Within DFT (PBEsol), diffusion of the Cu vacancy along the Σ5 (310)[001] symmetric tilt grain boundary in θ-CuAl2 (remark: not checked against measurements) is found to have an Em along [001] of 1.12 eV, an Em along [1-30] of 2.06 eV, a minimum migration barrier over directions, relative to the bulk value of 0.34 eV and a migration barrier in the easiest direction minus the bulk's, plus the segregation energy of 0.07 eV.
Na on Zn's site in MgZnSe2 (P-4m2) (an ordered alloy) was studied in r2SCAN+rVV10 with HSE06 band edges (remark: a further charge may be stable; this method missed its lab check), where its most positive stable charge state equals 0.00 e and its lower end of the stable charge-state range equals -1 e.
Within r2SCAN+rVV10, N_{i} in stibnite antimony sulfide is found to have a Bader charge on N for defect charge state q = +5 of -1.40 e, a Bader charge on N for defect charge state q = +4 of -1.34 e, a Bader charge on N for defect charge state q = +3 of -1.23 e, a Bader charge on N for defect charge state q = 0 of -1.38 e, a Bader charge on N for defect charge state q = -1 of -1.41 e and a Bader charge on N for defect charge state q = -3 of -1.57 e.
Within rev-vdW-DF2, an ordered monolayer of the carboxylic acid C5H10O2 (R-COOH → RCOO* + ½ H2, R = butyl) on (0001) face of bare rhenium (packing density 4.36 molecules/nm², 2 per supercell) (remark: not checked against measurements) is found to have an energy change per molecule on reaction of the gas with the uncoated surface (negative if energy is released) of -1.80 eV, a grafting energy per unit area from the vapour onto the ungrafted surface (negative = favourable) of -7.8 eV/nm² and a work function Φ of the uncoated substrate of 5.28 eV.